Simulation summary

orthorhombic LaRu2B2 (space group Fddd, orthorhombic) by DFT-r2SCAN -> shear modulus 58.4 GPa, Young's modulus 158 GPa, Poisson ratio 0.35, density 7.97 g/cm³, hydrostatic bulk modulus 177 GPa, universal anisotropy index 0.55